DFT results

Calculations on a peroxide defect (q = +2) formed by hole self-trapping in amorphous In-Zn oxide with In:Zn = 1:5 with HISS (remark: a learned potential made the glass; not checked against measurements, and a related check on crystals missed) yield a σ[ε(+2/0)] across sites at the VBM of 0.22 eV and a SD of ε(+2/0) − E_VBM over sites at the valence band top of 0.18 eV.

Calculations on arsenic-doped 4H-SiC (P6_3mc) containing 1.3×10²¹ cm⁻³ of substitutional As_C (2.78% of that sublattice) (neutral impurity under periodic boundary conditions, hexagonal-layer site surrounded by 4 Si, site-symmetry group 3m, cell held at the undoped r2SCAN lattice, without spin-orbit coupling) with r²SCAN (remark: not checked against measurements; another form is close in energy, and other methods may prefer it) yield an EF − EC of 0.335 eV.

With rev-vdW-DF2, we obtain for the reaction NiCl2* + Si* → NiCl* + SiCl* on Ni-terminated δ-Ni2Si(100) (axes b < a < c) (remark: the saddle is only one stage's, and another may be higher; DFT didn't follow the whole path) a dTS(Ni-Cl), breaking bond of 2.33 angstrom, a transition-state Cl–Si distance for the bond being formed of 2.99 angstrom, a transition-state imaginary-mode wavenumber with immobile slab atoms, sign dropped of 28 1/cm, a total net Bader charge of the adsorbed species in the TS geometry of -0.48 e and a ΔE_ZPE‡ for the forward reaction of -0.01 eV.

With r²SCAN, we obtain for a vacancy of O next to interstitial H in Si2N2O [Cmc21] (charge -1, C1 symmetry, local vibrational mode: the highest of 2, mainly a stretch of Si-H) (remark: the neighbours' giving way would lower it by roughly 2%) a single-mode anharmonic fundamental ν01 of 1813 1/cm, a ν_anh(0→2) of 3581 1/cm, an anharmonic fundamental wavenumber with deuterium substituted for hydrogen of 1310 1/cm, a frequency ratio r = ω_H/ωD including anharmonicity of 1.384 and a relative anharmonic shift from the harmonic wavenumber of -2.7 %.

With PBE0-D3(BJ)//ωB97X-D3(BJ), we obtain for gaseous BH(NMe2) (name: (dimethylamido)hydridoboron) (remark: not checked against measurements) an IE_v of 7.65 eV and an adiabatic ionization energy (AIE) of 6.49 eV.

Calculations on NbCl2(ads) → NbCl(ads) + Cl(ads) on Si-terminated NbSi2(10-12) with RPBE//rev-vdW-DF2 (remark: the surface itself rearranges; the saddle has no imaginary mode on a rigid slab; the top lies below the separated reactants or products) yield a transition-state energy relative to the adsorbed reactant of -0.32 eV.

Calculations on a Ga-site vacancy (V_Ga) in wurtzite gallium(III) nitride [P63mc, hexagonal] (net magnetization 0 μB (q = +1), 1 μB (q = 0), metastable geometry for q = 0) with HSE06 (remark: the spin is unsure; may be a broken-symmetry spin state; such values missed their lab check) yield an E_rel (q = +1, from the q = 0 geometry) of 0.61 eV, a HR factor, q = +1, starting at the q = 0 geometry of 16, an energy of the effective phonon mode at charge +1, 1D configuration coordinate for the +1/0 transition of 33 meV, an E_rel (q = 0, from the q = +1 geometry) of 0.48 eV, a HR factor, q = 0, starting at the q = +1 geometry of 12 and an energy of the effective phonon mode at charge 0, 1D configuration coordinate for the +1/0 transition of 32 meV.

Calculations on the reaction MoCl5 → MoCl4* + Cl* at a full inhibitor layer of bis(dimethylamino)dimethylsilane (bound by SiMe2(NMe2)2 → SiC6H17N2* + ½ H2; 1.9 per nm²) on bare Ru(0001) (1.57 nm² cell) with optB88-vdW//r2SCAN+rVV10 (remark: not checked against measurements; the inhibitors move aside, over an unknown barrier) yield a reaction energy from the separated reactants to the adsorbed products of -3.97 eV.

Calculations on Ge (Fd-3m) doped with 1.85 at.% substitutional Sn (8.1×10²⁰ cm⁻³) (neutral dopants arranged periodically, fixed undoped r2SCAN cell, without spin-orbit interaction, Ec evaluated at L) with HSE06 on r2SCAN geometries (remark: not checked against measurements) yield a CB group velocity divided by that of the pristine host, corrected for supercell folding and taken at the level one electron per impurity atom would reach of 1, a spectral weight retained by the unfolded CB at the energy that one electron per dopant would fill it to of 99 %, a contribution of tin orbitals to the conduction band at the hypothetical Fermi surface for one electron per dopant of 1.6 % and a wavefunction weight of the undoped conduction band on the replaced atom, at the nominal Fermi level for one electron per impurity atom of 1.9 %.

Calculations on one H2 molecule in organosilicate glass (SiCOH) with one methyl group to each Si (modelled as Si22C22O33H66) (at one cell's bottleneck, centred 1.28 Å from the nearest atom of the undisturbed glass, closest contact H to H 2.20 Å, at the transition state) with r2SCAN+rVV10 (remark: the glass is a bond-switching model) yield a q_Bader(molecule) of 0.00 e, a guest molecule bond length of 0.744 angstrom, a maximum host-atom displacement of 2.03 angstrom and a distortion energy of the glass matrix of 0.19 eV.

Calculations on AuBe [P213] with r²SCAN yield a cell parameter a of 4.687 angstrom. In the lab, it shows a = 4.67 Å (β, FeSi type (B20)).

Calculations on individual Sn atom on a free-standing 1H-WS2 membrane with a single-atom W vacancy with rev-vdW-DF2 on r2SCAN+rVV10 geometries (remark: the same calculation in r2SCAN+rVV10 missed its lab check) yield a binding energy at the most stable site, relative to the free atom (positive = bound) of 4.43 eV, a penetration transition-state energy vs. free atom of -2.71 eV, an energy at the global minimum site vs. adatom on the pristine sheet of -3.40 eV and a transition-state energy for passing through the sheet, relative to an adatom on the pristine sheet of -1.68 eV.